Calculated properties

- Tl2O3 (Ia-3): r2SCAN mean Bader charge (Tl) 1.61 e, mean Bader charge (O) -1.07 e
- MnW4 (I4/m): r2SCAN Curie Weiss temperature 325 K
- LiUI4 (C2/m): r2SCAN+rVV10 shifted to the HSE06 gap computed onset above band gap 0.05 eV, onset of direct absorption at 10 per μm 4.95 eV, direct absorption at 589 nm 0.86 per μm, efficiency of an ideal solar cell 0.5 μm thick by direct absorption 18.9 %
- C4ScTa5 (C2/m): r2SCAN plasma frequency 3.16 eV, rms Fermi velocity 4.03 ×10⁵ m/s, resistivity times mean free path 21.3 ×10⁻¹⁶ Ω m², lowest plasma frequency 2.59 eV, highest plasma frequency 3.53 eV, resistivity times mean free path along best axis 17.1 ×10⁻¹⁶ Ω m²
- Hf10NiSb4Sn (I422): r2SCAN interband ε2 (3 eV) 11, interband ε2 (5 eV) 11
- BaSrNF (R3m): r2SCAN bulk over shear modulus 2.62, longitudinal sound speed 3.85 km/s, transverse sound speed 1.94 km/s, mean sound speed 2.17 km/s, Debye temperature 235 K, minimum lattice thermal conductivity 0.57 W/(m K)
- CuGa3Ir (C2/m): r2SCAN nearest neighbours (Ir–Ga) 2.47 Å, nearest neighbours (Cu–Ga) 2.50 Å
- InGa2CrS6 (C2/c): r2SCAN electron density of states mass 3.9 m_e, effective density of conduction states at 300 K 2e+20 per cm³, distance to the next conduction band of its spin 0.14 eV, hole mass 1.9 m_e, hole density of states mass 5.9 m_e, effective density of valence states at 300 K 3.6e+20 per cm³
- AgBaCoP (P4/nmm): r2SCAN shear modulus 24.6 GPa, Young's modulus 64.5 GPa, Poisson ratio 0.31, density 6.37 g/cm³, hydrostatic bulk modulus 56.3 GPa, universal anisotropy index 3.0
- Ta3S2 (Aem2): r2SCAN elastic constant (C11) 302 GPa, elastic constant (C12) 61.7 GPa, elastic constant (C13) 90.0 GPa, elastic constant (C22) 208 GPa, elastic constant (C23) 60.2 GPa, elastic constant (C33) 244 GPa
- CuFe2Pt (Pmmn): r2SCAN formation energy -0.1 eV/atom
- Al2NiYb (Cmcm): r2SCAN permittivity at 633 nm (ε1) -2.1, permittivity at 633 nm (ε2) 17
- Br5MnPbTl (C2/c): r2SCAN+U+rVV10 hole mass (at 5° from c) 1.3 m_e, hole mass (along b) 6.2 m_e, hole mass (at 5° from the normal to the bc plane) 9.9 m_e
- Ga2Y (Imma): r2SCAN wavelength (dip in reflectance) 670 nm, reflectance (dip in reflectance) 50 %
- Mn24Ta5 (I-43m): r2SCAN states at Fermi level with spin-orbit coupling 0.72 per eV per atom, cohesive energy with spin-orbit coupling 3.96 eV/atom
- Hf4N6Y (Cmcm): r2SCAN volume 12 Å³/atom
- H2Na3O6Pu (Fdd2): r2SCAN mean electron effective mass 45.00 m_e
- Cs2CaCuBr5 (Cmc21): r2SCAN+rVV10 nearest neighbours (Cu–Br) 2.39 Å, nearest neighbours (Ca–Br) 2.83 Å, nearest neighbours (Cs–Br) 3.45 Å
- Ga2PdPt9 (P4/mmm): r2SCAN absorption of a small sphere in water (400 to 700 nm) 14 μm²/μm³, absorption of a small sphere in water (700 to 1350 nm) 3.7 μm²/μm³
- AuMgRhSc (F-43m): r2SCAN states at the Fermi level 0.58 per eV per atom
- AgCu2TaSe4 (P-42m): r2SCAN+rVV10 volume 24 Å³/atom
- C16H12F3NO4 (P-1): r2SCAN+rVV10 electron density of states mass 5.8 m_e, effective density of conduction states at 300 K 3.5e+20 per cm³, distance to the next conduction band 0.21 eV, hole mass 4.3 m_e, hole density of states mass 3.7 m_e, effective density of valence states at 300 K 1.8e+20 per cm³
- Pd12AgBi3 (P4/mmm): r2SCAN resistivity times mean free path along worst axis 46.3 ×10⁻¹⁶ Ω m²
- LaBiSe (P4/nmm): r2SCAN+rVV10 mean Bader basin volume (La) 22.6 Å³, mean Bader basin volume (Bi) 32.4 Å³, mean Bader basin volume (Se) 32.9 Å³